First-principles data

NaLiSb2F12 (space group #166) by PBE -> calculated electronic band gap 5.03 eV